First-principles data

## B20 AuBe, neutral Au vacancy defect, simulation box of 32 atoms
GGA-PBEsol results
remark: doubtful: the average over energy may be far from the value at the Fermi level itself, and can even change the other way
density of electronic states g(E) within roughly 0.4 eV on either side of the Fermi level: 0.261 states/eV per atom

## SnMo3S8 in P-6m2
PBE+D3(BJ) results
density of electronic states g(E) within roughly 0.4 eV on either side of the Fermi level: 0.080 states/eV per atom

## PdPt3Ge4 in Pm
GGA-PBE results
density of electronic states g(E) within roughly 0.4 eV on either side of the Fermi level: 0.272 states/eV per atom

## HfNbC2 in R-3m
GGA-PBEsol results
density of electronic states g(E) within roughly 0.4 eV on either side of the Fermi level: 0.303 states/eV per atom